When C on O's site next to Cl on O's site in alpha-Al2O3 in R-3c (charge 0, spin 1/2, about C1 symmetry, nucleus: Al with 5 O at 1.86 to 2.08 Å and 1 C at 1.90 Å, 1.9 Å from the atom with the most spin) is calculated with PBEsol on HSE06 geometries, the ²⁷Al quadrupolar coupling constant is -14.7 MHz and the net spin within the atom's Voronoi cell is 0.018 electrons.